Computed values

[r²SCAN+rVV10] initially bare anatase TiO2(001), after replacing 5.5 O per nm² by 2 Cl each, 1.28 nm² cell (remark: a rebuilt layer, which a real surface needn't reach; from a provisional projection; the starting surface has a lower form): mean ICOHP for Cl-Ti pairs where the added Cl binds to 1 Ti = -4.94 eV, ⟨ICOBI⟩(Cl–Ti), added Cl, CN_Ti = 1 = 1.05